Computed values

Formula, System, Functional, Remark, Oxygen-17 quadrupolar coupling C_Q [MHz]
low-density amorphous structure of InGaZnO4 at 5.53 grams per cubic centimetre, "O atom (bonded to 1 In, 1 Ga and 1 Zn at 1.86 to 2.05 Å), defect-free, quenched sample 3", HSE06 on r2SCAN geometries, such values missed their lab check; a learned potential made the glass, 5.09
amorphous 5:1:3 indium-gallium-zinc oxide, "O atom (bonded to 4 In at 2.15 to 2.22 Å) (the 3rd highest in coupling of 3 such), defect-free, quenched sample 1", HSE06 on r2SCAN geometries, such values missed their lab check; a learned potential made the glass, -2.54